Simulation summary

Tl-1212 TlSr2YCu2O7 / DFT (r2SCAN) / volume 13.2 Å³/atom
orthorhombic Sr2Si (Pnma) / DFT (r2SCAN) / magnetic moment 0.00 μB/atom
RbBiSb (C2/m) / r²SCAN+rVV10 / calculated band gap 0.19 eV
Fe2SiS4 (Fd-3m) / DFT (r2SCAN) / density 3.65 g/cm³ / energy above competing phases 93 meV/atom / cohesive energy 4.23 eV/atom